First-principles data

crystal; symmetry; functional; remark; result
Hg3 S2 Se1; C2, #5; HSE06@PBE; -; calculated VBM–CBM gap 1.58 eV
Ga2 In6 S3 Se5; P3m1, #156; DFT-LDA; doubtful: the gap is so narrow that the bands may be inverted; m_h* (harmonic average over directions) 0.104 m0